Simulation summary

MoRu2Si (space group P4/mmm), (110) slab, 4.0-Å-thick slab by r²SCAN → mean distance to the nearest neighbour 2.494 Å, distance between the film's outermost nuclei 2.203 Å, shortest distance between two atoms 2.479 Å
Ru2RhCo3 (space group P3m1), (11-20) slab, 6.6-Å-thick slab by r²SCAN → computed band gap 0.0 eV
Sr2Bi2O2Te3 (space group C2/m), (010) slab, 8.5-Å-thick slab by r²SCAN → electron affinity 3.2 eV
Mo2C (space group P-31m), substitutional Cu on the Mo site, 1 in every 18 substituted by optB88-vdW → density of states within about 0.4 eV of the Fermi level 0.586 states/eV per atom
Pd5SnGe (space group P4/mmm), Mg substituting for Sn, 1 in 4 by PET-MAD-S 1.6 (machine-learned potential) → substitution energy -0.2 eV
Sn2GeS2Se4 (space group C2/m), V substituting for Sn, 1 in 6 by vdW-DF2 (remark: doubtful: it includes the strain energy of another functional's geometry) → substitution energy -1.3 eV
La2Ir3AgSb4 (space group C222), Sn substituting for Sb (site 3 of 3), 1 in 12 by r2SCAN-L → density of states within about 0.4 eV of the Fermi level 0.491 states/eV per atom
Mg2NbRh4In (space group P4/mmm) by optPBE-vdW → density of states within about 0.4 eV of the Fermi level 0.361 states/eV per atom
Hg2SiTe4 (space group I-42m), neutral Si vacancy defect, 35-atom supercell, referenced to the pure elements by HSE06 (remark: doubtful: it includes the strain energy of another functional's geometry) → formation energy 3.7 eV
Nb2Se3, sheet by PBEsol → density of states within about 0.4 eV of the Fermi level 0.386 states/eV per atom
La2Ag3Ni (space group Pmm2) by r²SCAN → density of states within about 0.4 eV of the Fermi level 0.682 states/eV per atom
VFe2Pt9 (space group P4/mmm), neutral vanadium vacancy defect, 48-atom supercell, referenced to the pure elements by PBEsol → formation energy 2.1 eV